Simulation summary

Mg2Rh5AlB2 (P4/mbm), Ni(Rh) (4-fold site), dopant: Ni, 10% by LDA → density of states within about 0.4 eV of the Fermi level 0.291 states/eV per atom